Computed values

| Compound | Case | Functional | Remark | Result |
|---|---|---|---|---|
| monolayer MoS2 with an adsorbed Pt_2 cluster | most stable configuration found, no reaction with the surface | HSE06+D3(BJ)//r2SCAN+rVV10 | the same calculation in r2SCAN+rVV10 missed its lab check | binding energy per atom against isolated adatoms (positive if bound) 0.12 eV; energy to detach one atom as an isolated adatom 0.25 eV; binding energy per atom against free atoms (positive if bound) 3.12 eV |
| Au_4/NH-TiN(111) (full NH layer on the next N sites) | most stable configuration found, no reaction with the surface | r2SCAN+rVV10 | this method missed its lab check; a larger cell may hold a lower, longer shape; an idealized termination | binding energy per atom against isolated adatoms (positive if bound) 0.59 eV; energy to detach one atom as an isolated adatom 0.60 eV; energy per atom relative to the bulk metal 1.52 eV; binding energy per atom against free atoms (positive if bound) 2.30 eV; energy to split into adsorbed clusters of 2 and 2 atoms 1.09 eV |
| cluster of 6 iridium atoms on an octahedrally coordinated (1T) PtSe2 monolayer | most stable configuration found, no reaction with the surface | r2SCAN+rVV10 | this method missed its lab check; rests on an intact structure that is metastable against reacting with the surface | binding energy per atom against isolated adatoms (positive if bound) 1.98 eV; energy per atom relative to the bulk metal 2.71 eV; binding energy per atom against free atoms (positive if bound) 4.87 eV; energy to split into adsorbed clusters of 4 and 2 atoms 3.67 eV; energy to split into adsorbed clusters of 3 and 3 atoms 4.06 eV |
| 2-atom W cluster on H-covered Si(100)-(2×1), each dimer atom bearing one H | lowest-energy structure found, surface reactions included | HSE06+D3(BJ)//r2SCAN+rVV10 | the same calculation in r2SCAN+rVV10 missed its lab check; an atom lies within the surface; includes the cost of raising sunken adatoms to the surface; it reacts with the surface, and a lower structure may well be missing | binding energy per atom against isolated adatoms (positive if bound) 1.23 eV |